Calculated properties

ordered Sr0.75Ca0.25Rh2 in R3m was studied in r2SCAN, where its Rh–Rh nearest-neighbor distance equals 2.67 Å, its shortest Ca–Rh distance equals 3.13 Å and its shortest Sr–Rh distance equals 3.13 Å.

Ti6FeS2 in P-62m was studied in r2SCAN, where its 3d-projected local density of states at the Fermi level per eV per titanium atom equals 0.82, its 3d-projected local density of states at the Fermi level per eV per iron atom equals 0.60 and its 3p-projected local density of states at the Fermi level per eV per sulfur atom equals 0.035.

Pb3Sb2Te2S4 in R-3m was studied in r2SCAN + SOC, where its spin splitting of the valence band equals 0.00 meV, its spin-splitting parameter α of the valence band equals 0.00 eV Å, its CB spin splitting equals 0.00 meV and its coefficient α of the linear-in-k spin splitting in the conduction band equals 0.00 eV Å.

Within r2SCAN, La2Pt4InGe3 in P-4m2 is found to have an intraband plasma frequency of 4.20 eV, a vF,rms of 5.12 ×10⁵ m/s, a ρλ of 15.3 ×10⁻¹⁶ Ω m², a minimum plasma energy ħω_p of 2.61 eV, a maximum plasma energy ħω_p of 4.80 eV and a ρλ product along the best axis of 11.7 ×10⁻¹⁶ Ω m².

Within r2SCAN, Bi2ZrF11 in Ibam is found to have an average volume of bismuth atoms by Bader partitioning of 15.5 Å³, an average volume of zirconium atoms by Bader partitioning of 9.5 Å³ and an average volume of fluorine atoms by Bader partitioning of 14.7 Å³.

Within r2SCAN, La5Au2Ge2 in Cmce is found to have a DOS at the Fermi level of 0.78 per eV per atom.

ordered CaMg1.5Zn0.5 in R-3m was studied in r2SCAN, where its formation enthalpy equals -0.1 eV atom⁻¹.

CsNaFeO3 in Cmcm was studied in r2SCAN+U, where its formation enthalpy equals -1.6 eV atom⁻¹.

Within r2SCAN+rVV10, C15H12N2O2 in Cc is found to have a shortest H–O distance of 0.97 Å, a shortest C–H distance of 1.08 Å, a shortest C–N distance of 1.16 Å, a shortest C–O distance of 1.35 Å and a C–C nearest-neighbor distance of 1.38 Å.

Within r2SCAN+rVV10, SrLaSbTe in R3m is found to have a K0 of 44 GPa.

K2MoCl2F4 in C2/m was studied in r2SCAN+U, where its hole effective mass at 21° from the normal to the ab plane equals 4.5 m0 and its hole eff. mass (b direction) equals 14 m0.

Within r2SCAN+U, Fr2PuO4 in I4/mmm is found to have an unsigned on-site spin magnetic moment (Pu, w/ SOC) of 1.69 μ_B.